NiCu3 intermetallic in No. 123 by DFT (PBE) -> calculated band-gap energy 0.00 eV; vs lab value: Cu0.75Ni0.25 (alloy, Fm-3m): band gap 0 eV (metallic, no gap)
sodium chloride (NaCl) by HSE06@PBE -> calculated band-gap energy 6.50 eV; vs lab value: band gap 8.8 eV (single crystal, approximate, from Wannier-Mott exciton series limit)
LiF in Fm-3m by WC -> calculated band-gap energy 8.85 eV; vs lab value: band gap 13.7 eV (single crystal, optical absorption)
α-BeSO4, (001) plane strained biaxially by +2.4% by HSE06@PBE -> calculated band-gap energy 8.94 eV